First-principles data

[r2SCAN] TaNb12Al3 (Pmmm): electrons per atom (filled shells, Ta 5d) = 3.9, band centre from the Fermi level (filled shells, Ta 5d) = -1.83 eV, electrons per atom (filled shells, Nb 4d) = 4.3, band centre from the Fermi level (filled shells, Nb 4d) = -1.81 eV, electrons per atom (filled shells, Al 3p) = 2.3, band centre from the Fermi level (filled shells, Al 3p) = -2.41 eV
[r2SCAN] EuLaP4Pd4 (P4/mmm): electrons per atom (filled shells, La 5d) = 2.2, band centre from the Fermi level (filled shells, La 5d) = -3.30 eV, electrons per atom (filled shells, La 4f) = 0.2, band centre from the Fermi level (filled shells, La 4f) = -2.29 eV, electrons per atom (filled shells, Eu 5d) = 1.8, electrons per atom (filled shells, Eu 4f) = 6.8
[r2SCAN+rVV10] CH8AsN3O4 (P2_1/c): electrons per atom (filled shells, As 4p) = 1.2, band centre from the valence band top (filled shells, As 4p) = -4.91 eV, electrons per atom (filled shells, O 2p) = 5.0, band centre from the valence band top (filled shells, O 2p) = -2.71 eV, electrons per atom (filled shells, N 2p) = 4.2, band centre from the valence band top (filled shells, N 2p) = -4.76 eV
[r2SCAN+U+rVV10] Cs3Cu2MnCl9 (P-3m1): electrons per atom (filled shells, Cs 5p) = 6.0, band centre from the Fermi level (filled shells, Cs 5p) = -6.30 eV, electrons per atom (filled shells, Cu 3d) = 9.5, band centre from the Fermi level (filled shells, Cu 3d) = -2.80 eV, electrons per atom (filled shells, Mn 3d) = 5.1, band centre from the Fermi level (filled shells, Mn 3d) = -3.53 eV
[r2SCAN+rVV10] AuRhSr6 (C2/m): electrons per atom (filled shells, Rh 4d) = 9.2, band centre from the Fermi level (filled shells, Rh 4d) = -1.82 eV, electrons per atom (filled shells, Au 5d) = 9.9, band centre from the Fermi level (filled shells, Au 5d) = -4.95 eV
[r2SCAN+rVV10] AgBiS8Y4 (R3m): electrons per atom (filled shells, Ag 4d) = 9.9, band centre from the valence band top (filled shells, Ag 4d) = -2.46 eV, electrons per atom (filled shells, Y 4d) = 1.7, electrons per atom (filled shells, Bi 6s) = 2.0, band centre from the valence band top (filled shells, Bi 6s) = -9.58 eV, electrons per atom (filled shells, Bi 6p) = 2.1
[r2SCAN+U] As2FeInO8 (I-4m2): electrons per atom (filled shells, Fe 3d) = 5.6, band centre from the valence band top (filled shells, Fe 3d) = -5.77 eV, electrons per atom (filled shells, In 5s) = 0.5, band centre from the valence band top (filled shells, In 5s) = -5.46 eV, electrons per atom (filled shells, In 5p) = 0.7, band centre from the valence band top (filled shells, In 5p) = -3.80 eV
[r2SCAN] Ba2AgInO4 (P4/mmm): electrons per atom (filled shells, Ag 4d) = 9.6, band centre from the valence band top (filled shells, Ag 4d) = -3.61 eV, electrons per atom (filled shells, Ba 5p) = 5.9, band centre from the valence band top (filled shells, Ba 5p) = -11.56 eV, electrons per atom (filled shells, In 5s) = 0.5, band centre from the valence band top (filled shells, In 5s) = -5.58 eV